Relaxed structures from a DFT study of Al at the coincidence interface of Rh(111) with O-terminated α-quartz SiO2(0001)

They can include metastable forms and reference structures, such as a clean host or a free molecule. Learned potentials proposed many of the starting structures, and made any amorphous part.

A periodic cell (AlO48Rh91Si20), relaxed in r2SCAN with the first 25 atoms held:
160
Lattice="9.4058 2.3273 0 -6.7184 6.982 0 1.2485 0.1723 25.9086" pbc="T T T"
Si 6.759 2.801 22.11
Si -1.368 5.138 22.058
Si 3.538 5.823 22.062
Si 2.086 1.313 22.208
O 3.373 4.377 22.746
O -1.417 3.805 22.944
O 6.399 4.162 22.872
O -1.533 6.417 23.088
O -4.511 6.906 23.083
O 6.554 1.607 23.213
O 1.36 2.375 23.244
O 3.611 6.901 23.314
Rh -2.983 6.443 24.559
Rh 3.714 4.147 24.734
Rh -0.254 1.803 24.829
Rh 5.121 1.808 24.815
Rh 1.062 4.144 24.845
Rh 6.403 4.155 24.824
Rh -0.327 6.392 24.82
Rh 5.032 6.444 24.834
Rh 1.053 8.769 24.837
Rh 3.719 8.832 24.817
Rh 2.431 1.874 24.937
Rh -1.655 4.065 24.865
Rh 2.333 6.461 24.858
Rh 2.524 0.858 1.037
Rh 3.841 3.191 1.033
Rh 6.534 3.204 1.036
Rh -0.202 5.505 1.028
Rh 5.157 5.519 1.046
Rh 1.17 7.856 1.043
Rh -0.176 0.843 1.101
Rh -1.545 3.189 1.105
Rh 1.172 3.195 1.109
Rh -2.903 5.511 1.053
Rh 2.495 5.507 1.108
Rh -1.529 7.825 1.112
Rh 3.862 7.846 1.058
Rh 7.891 2.377 3.234
Rh -4.203 4.726 3.241
Rh 3.863 4.707 3.249
Rh -5.539 7.038 3.245
Rh -0.173 7.03 3.245
Rh -0.17 2.383 3.267
Rh 2.522 2.383 3.25
Rh 5.212 2.38 3.267
Rh -1.522 4.704 3.275
Rh 1.174 4.718 3.262
Rh 6.55 4.704 3.265
Rh -2.846 7.037 3.279
Rh 2.518 7.035 3.282
Rh 6.565 1.604 5.445
Rh 5.215 3.924 5.447
Rh 1.2 6.256 5.445
Rh 1.193 1.598 5.455
Rh 3.872 1.599 5.466
Rh -2.85 3.921 5.457
Rh -0.154 3.921 5.452
Rh 2.532 3.919 5.454
Rh 7.912 3.924 5.452
Rh -1.495 6.247 5.454
Rh -4.186 6.258 5.459
Rh 3.878 6.251 5.455
Rh 2.542 8.583 5.451
Rh -0.138 0.81 7.647
Rh 6.583 3.134 7.648
Rh -2.816 5.468 7.645
Rh -0.124 5.485 7.613
Rh 5.23 5.47 7.631
Rh -1.477 7.807 7.649
Rh 1.218 7.8 7.626
Rh 2.545 0.821 7.671
Rh -1.473 3.132 7.66
Rh 1.204 3.141 7.664
Rh 3.889 3.14 7.662
Rh 2.551 5.458 7.663
Rh 3.892 7.797 7.663
Rh 5.241 2.373 9.83
Rh 7.952 2.365 9.848
Rh -1.462 4.644 9.802
Rh 1.242 4.668 9.823
Rh 3.888 4.678 9.842
Rh 6.593 4.673 9.802
Rh -5.489 7.004 9.843
Rh -2.812 7.015 9.801
Rh -0.08 7.021 9.773
Rh 5.257 7.016 9.798
Rh -0.114 2.355 9.868
Rh 2.539 2.361 9.934
Rh 2.595 7.01 9.902
Rh -1.435 6.219 11.847
Rh -2.762 3.924 11.93
Rh 5.275 3.881 11.948
Rh 1.246 6.245 11.949
Rh 3.95 1.571 11.962
Rh -0.088 3.907 11.99
Rh 7.914 3.954 12.018
Rh -4.107 6.22 12.017
Rh 3.964 6.252 12.011
Rh -0.107 8.536 11.953
Rh 2.553 8.548 12.036
Rh 1.218 1.493 12.06
Rh 2.649 3.838 12.357
O 0.991 4.915 13.543
O 5.501 5.846 13.617
O 9.825 2.511 13.73
O 4.366 1.358 13.97
O 8.003 4.401 13.977
O 3.381 3.778 14.23
O -3.803 6.081 14.188
Al -2.046 6.613 14.244
O -0.373 6.798 14.725
Si 8.959 3.404 14.805
Si 5.68 6.901 14.832
Si 4.104 2.59 15.012
Si 0.81 5.74 14.956
O 2.232 6.349 15.412
O -2.191 4.9 15.452
O 5.519 3.054 15.639
O 0.701 1.845 15.656
O 8.087 2.524 15.868
O 4.767 6.429 16.052
O 3.302 1.793 16.177
O 0.332 4.754 16.153
Si 6.671 2.541 16.65
Si 3.283 6.089 16.615
Si 1.824 1.526 16.76
Si -1.157 4.682 16.75
O 3.197 4.597 17.24
O -0.369 8.053 17.221
O -1.358 3.215 17.326
O -5.001 6.975 17.262
O 3.003 7.123 17.816
O -1.462 5.818 17.857
O 1.672 2.523 18.018
O 6.658 3.494 17.958
Si 3.691 8.442 18.434
Si 2.488 3.829 18.497
Si -0.946 7.237 18.482
Si 7.257 4.854 18.554
O 6.093 5.867 18.987
O 9.219 2.305 19.107
O 1.385 4.78 19.161
O -2.182 7.99 19.204
O 3.601 3.423 19.594
O 0.231 7.045 19.574
O 4.78 8.049 19.551
O 8.255 4.604 19.803
Si 5.686 6.878 20.177
Si 4.35 2.183 20.317
Si 1.036 5.854 20.303
Si 9.078 3.318 20.353
O 5.809 2.644 20.812
O 1.147 1.317 20.892
O -2.439 5.247 20.859
O 2.375 6.338 21.05
O 4.916 5.997 21.263
O 0.105 5.19 21.421
O 3.547 1.66 21.619
O 8.281 2.665 21.589

A slab (AlO48Rh91Si20), relaxed in r2SCAN with the first 25 atoms held:
160
Lattice="9.4058 2.3273 0 -6.7184 6.982 0 0 0 39.36" pbc="T T F"
Si 6.759 2.801 15.211
Si -1.368 5.138 15.159
Si 3.538 5.823 15.162
Si 2.086 1.313 15.308
O 3.373 4.377 15.846
O -1.417 3.805 16.044
O 6.399 4.162 15.973
O -1.533 6.417 16.189
O -4.511 6.906 16.183
O 1.36 2.375 16.344
O -0.164 8.589 16.314
O 3.611 6.901 16.414
Rh -2.983 6.443 17.659
Rh 3.714 4.147 17.835
Rh -0.254 1.803 17.93
Rh 5.121 1.808 17.916
Rh 1.062 4.144 17.946
Rh 6.403 4.155 17.924
Rh -0.327 6.392 17.92
Rh 5.032 6.444 17.935
Rh -5.687 6.505 17.917
Rh 1.053 8.769 17.938
Rh 2.431 1.874 18.037
Rh -1.655 4.065 17.965
Rh 2.333 6.461 17.959
O -1.007 1.523 6.525
O 3.759 2.568 6.522
O -4.148 4.895 6.54
O 0.381 6.106 6.5
O 3.197 3.74 7.47
O -4.7 6.044 7.519
O -0.064 7.269 7.522
O -1.518 2.644 7.56
Si 0.859 6.035 8.043
Si -0.591 1.414 8.086
Si 4.125 2.56 8.099
Si -3.801 4.829 8.12
O 2.369 6.277 8.491
O 0.896 1.687 8.587
O 5.584 2.908 8.636
O -2.35 5.136 8.695
O 3.455 1.51 9.122
O 8.156 2.641 9.065
O 0.23 5.002 9.106
O 4.898 6.105 9.117
Si 1.97 1.363 9.743
Si 6.691 2.545 9.748
Si 3.395 5.96 9.692
Si -1.219 4.814 9.791
O 3.217 4.478 10.316
O -4.936 6.85 10.319
O -0.269 8.047 10.334
O -1.294 3.298 10.352
O 3.126 7.01 10.893
O 1.786 2.4 10.976
O 6.607 3.579 10.986
O -1.406 5.822 11.043
Si -5.677 6.042 11.511
Si -2.098 2.58 11.568
Si 2.479 3.737 11.56
Si -0.884 7.244 11.598
O -3.243 3.576 12.082
O 1.358 4.684 12.22
O 2.532 9.227 12.166
O -2.123 8.009 12.3
O 3.555 3.382 12.709
O -4.617 5.714 12.672
O 0.302 7.035 12.678
O -1.087 2.246 12.791
Si -3.703 4.544 13.283
Si -0.312 0.957 13.398
Si 4.353 2.175 13.425
Si 1.046 5.783 13.368
O 5.796 2.666 13.923
O 1.147 1.295 13.987
O -2.452 5.268 13.986
O 2.384 6.27 14.119
O 4.922 5.985 14.36
O 0.097 5.159 14.495
O 8.267 2.674 14.642
O 3.553 1.639 14.726
Rh 5.074 3.373 20.046
Rh 7.77 3.383 20.047
Rh 1.03 5.691 20.044
Rh 1.056 1.028 20.119
Rh 3.757 1.04 20.054
Rh -3.015 3.374 20.058
Rh -0.313 3.374 20.117
Rh 2.404 3.379 20.122
Rh -4.315 5.701 20.071
Rh -1.672 5.696 20.059
Rh 3.727 5.69 20.123
Rh -0.296 8.009 20.127
Rh 2.404 8.038 20.059
Rh -1.638 2.573 22.278
Rh 1.046 2.577 22.291
Rh 3.737 2.573 22.259
Rh 6.426 2.577 22.284
Rh 9.105 2.572 22.26
Rh -2.987 4.916 22.252
Rh -0.307 4.899 22.29
Rh 2.388 4.909 22.283
Rh 5.078 4.901 22.267
Rh -4.328 7.229 22.269
Rh -1.629 7.231 22.293
Rh 1.042 7.224 22.274
Rh 3.732 7.228 22.297
Rh -0.297 1.801 24.477
Rh 2.398 1.798 24.477
Rh 5.076 1.799 24.477
Rh -1.65 4.131 24.472
Rh 1.045 4.131 24.478
Rh 3.736 4.122 24.466
Rh 6.418 4.13 24.469
Rh -5.671 6.454 24.474
Rh -2.985 6.454 24.469
Rh -0.299 6.454 24.482
Rh 2.392 6.458 24.476
Rh 5.077 6.454 24.474
Rh 1.043 8.783 24.475
Rh 1.041 1.032 26.673
Rh 3.731 1.026 26.675
Rh -2.982 3.349 26.666
Rh -0.296 3.349 26.685
Rh 2.382 3.361 26.671
Rh 5.074 3.353 26.674
Rh 7.767 3.356 26.676
Rh -4.329 5.679 26.681
Rh -1.635 5.678 26.68
Rh 1.046 5.687 26.677
Rh 3.735 5.681 26.687
Rh -0.295 8.013 26.692
Rh 2.398 8.016 26.671
Rh -1.644 2.585 28.866
Rh 1.054 2.577 28.866
Rh 3.733 2.569 28.852
Rh 6.419 2.574 28.859
Rh 9.105 2.578 28.86
Rh -2.975 4.91 28.851
Rh -0.304 4.912 28.858
Rh 2.389 4.909 28.854
Rh 5.081 4.902 28.855
Rh -4.319 7.237 28.853
Rh -1.642 7.234 28.878
Rh 1.042 7.24 28.855
Rh 3.738 7.236 28.859
Rh -0.296 1.803 31.01
Rh 2.376 1.803 31.013
Rh 5.072 1.892 31.048
Rh -1.637 4.122 31.016
Rh 1.053 4.123 31.01
Rh 3.724 4.138 31.008
Rh 6.427 4.142 31.013
Rh -3.059 6.412 31.048
Rh -0.219 6.417 31.049
Rh 5.073 6.446 31.009
Rh -5.685 6.457 31.009
Rh 2.402 6.463 31.009
Rh 1.052 8.797 31.015
Al -1.638 7.236 32.791

A slab (O48Rh92Si20, net moment 5.9 μB), relaxed in r2SCAN with the first 25 atoms held:
160
Lattice="9.4058 2.3273 0 -6.7184 6.982 0 0 0 39.36" pbc="T T F"
Si 6.759 2.801 15.211
Si -1.368 5.138 15.159
Si 3.538 5.823 15.162
Si 2.086 1.313 15.308
O 3.373 4.377 15.846
O -1.417 3.805 16.044
O 6.399 4.162 15.973
O -1.533 6.417 16.189
O -4.511 6.906 16.183
O 1.36 2.375 16.344
O -0.164 8.589 16.314
O 3.611 6.901 16.414
Rh -2.983 6.443 17.659
Rh 3.714 4.147 17.835
Rh -0.254 1.803 17.93
Rh 5.121 1.808 17.916
Rh 1.062 4.144 17.946
Rh 6.403 4.155 17.924
Rh -0.327 6.392 17.92
Rh 5.032 6.444 17.935
Rh -5.687 6.505 17.917
Rh 1.053 8.769 17.938
Rh 2.431 1.874 18.037
Rh -1.655 4.065 17.965
Rh 2.333 6.461 17.959
O -1.007 1.521 6.525
O 3.758 2.568 6.523
O -4.149 4.898 6.542
O 0.379 6.11 6.501
O 3.196 3.74 7.471
O -4.702 6.046 7.522
O -0.066 7.271 7.526
O -1.518 2.643 7.56
Si 0.858 6.037 8.044
Si -0.592 1.413 8.086
Si 4.125 2.56 8.1
Si -3.802 4.83 8.121
O 2.368 6.278 8.492
O 0.895 1.687 8.587
O 5.583 2.908 8.636
O -2.351 5.136 8.696
O 3.455 1.51 9.123
O 8.155 2.641 9.066
O 0.23 5.002 9.107
O 4.897 6.105 9.117
Si 1.969 1.363 9.743
Si 6.69 2.545 9.748
Si 3.394 5.96 9.692
Si -1.219 4.814 9.792
O 3.217 4.478 10.316
O -4.936 6.85 10.32
O -0.269 8.047 10.335
O -1.294 3.297 10.352
O 3.126 7.009 10.895
O 1.786 2.4 10.976
O 6.607 3.579 10.986
O -1.406 5.822 11.043
Si -5.678 6.042 11.512
Si -2.098 2.58 11.568
Si 2.478 3.737 11.56
Si -0.884 7.244 11.599
O -3.243 3.576 12.082
O 1.358 4.685 12.22
O 2.532 9.227 12.167
O -2.123 8.009 12.301
O 3.555 3.381 12.709
O -4.617 5.714 12.673
O 0.301 7.035 12.678
O -1.087 2.245 12.791
Si -3.703 4.544 13.283
Si -0.313 0.957 13.398
Si 4.353 2.175 13.425
Si 1.047 5.783 13.368
O 5.796 2.666 13.923
O 1.147 1.295 13.987
O -2.452 5.267 13.986
O 2.384 6.27 14.119
O 4.922 5.984 14.36
O 0.097 5.159 14.496
O 8.267 2.674 14.642
O 3.553 1.639 14.726
Rh 5.074 3.373 20.045
Rh 7.77 3.383 20.047
Rh 1.03 5.691 20.043
Rh 1.056 1.027 20.119
Rh 3.757 1.04 20.054
Rh -3.014 3.374 20.058
Rh -0.313 3.373 20.117
Rh 2.403 3.378 20.122
Rh -4.314 5.701 20.071
Rh -1.672 5.696 20.061
Rh 3.727 5.69 20.123
Rh -0.295 8.009 20.128
Rh 2.404 8.039 20.059
Rh -1.639 2.573 22.277
Rh 1.047 2.578 22.29
Rh 3.738 2.573 22.26
Rh 6.425 2.576 22.285
Rh 9.105 2.571 22.258
Rh -2.987 4.916 22.253
Rh -0.307 4.9 22.291
Rh 2.388 4.91 22.282
Rh 5.078 4.901 22.266
Rh -4.327 7.228 22.27
Rh -1.629 7.231 22.294
Rh 1.042 7.225 22.275
Rh 3.732 7.228 22.296
Rh -0.297 1.801 24.472
Rh 2.397 1.798 24.478
Rh 5.077 1.798 24.48
Rh -1.649 4.13 24.473
Rh 1.044 4.131 24.476
Rh 3.736 4.122 24.465
Rh 6.418 4.129 24.467
Rh -5.67 6.454 24.472
Rh -2.984 6.454 24.473
Rh -0.299 6.454 24.485
Rh 2.392 6.458 24.475
Rh 5.077 6.454 24.474
Rh 1.044 8.784 24.476
Rh 1.042 1.032 26.669
Rh 3.733 1.026 26.679
Rh -0.295 3.349 26.681
Rh -2.983 3.35 26.663
Rh 2.384 3.362 26.669
Rh 5.075 3.353 26.674
Rh 7.767 3.356 26.672
Rh -4.329 5.68 26.68
Rh -1.636 5.679 26.684
Rh 1.047 5.686 26.676
Rh 3.736 5.681 26.683
Rh -0.293 8.013 26.697
Rh 2.397 8.015 26.669
Rh 2.391 4.907 28.85
Rh -1.641 2.587 28.859
Rh 1.055 2.575 28.859
Rh 3.735 2.574 28.857
Rh 6.418 2.58 28.865
Rh 9.103 2.578 28.854
Rh -2.981 4.908 28.856
Rh -0.298 4.911 28.864
Rh 5.081 4.904 28.851
Rh -4.322 7.233 28.858
Rh -1.641 7.233 28.877
Rh 1.046 7.235 28.861
Rh 3.736 7.235 28.855
Rh -0.296 1.803 31.01
Rh 2.383 1.802 31.017
Rh 5.073 1.902 31.046
Rh -1.638 4.128 31.02
Rh 1.05 4.121 31.013
Rh 3.728 4.138 31.012
Rh 6.429 4.14 31.015
Rh -3.067 6.403 31.043
Rh -0.208 6.414 31.049
Rh 5.071 6.447 31.013
Rh -5.684 6.459 31.012
Rh 2.401 6.459 31.012
Rh 1.049 8.793 31.019
Rh -1.646 7.233 32.864
